formula, symmetry, theory, result, observed
Zn3SeTe2, P63mc, SevenNet-l3i5 (machine-learned potential), lowest optical phonon at the zone centre (negative if imaginary) 25.36 cm⁻¹, -
Mg3Cu2P2S, P4/mmm, PET-OMAD-S (machine-learned potential), lowest optical phonon at the zone centre (negative if imaginary) 83.85 cm⁻¹, -
Ba2TiTaO6, P4/mmm, GGA-PBE, lowest optical phonon at the zone centre (negative if imaginary) 94.13 cm⁻¹, -
AlGaNAs, P-6m2, vdW-DF-cx, lowest optical phonon at the zone centre (negative if imaginary) -195.7 cm⁻¹, -
fluorite-type CoSi2, Fm-3m, LAK, lowest optical phonon at the zone centre (negative if imaginary) 329.0 cm⁻¹, -
Ga3AlAs4, Cm, GGA-PBEsol, lowest optical phonon at the zone centre (negative if imaginary) 59.61 cm⁻¹, -
ordered Zr0.5Ti0.5O2, I-4m2, GGA-PBE, lowest optical phonon at the zone centre (negative if imaginary) -168.5 cm⁻¹; mean electronic relative permittivity 5.591; long-wavelength refractive index (mean over directions) 2.365; birefringence (extraordinary less ordinary index) -0.154, "Zr0.5Ti0.5O2 (Pbcn): refractive index 2.2 (film, at 500 nm)"
Bi4PO4I, C2/m, PBE+D3, lowest optical phonon at the zone centre (negative if imaginary) -46.44 cm⁻¹, -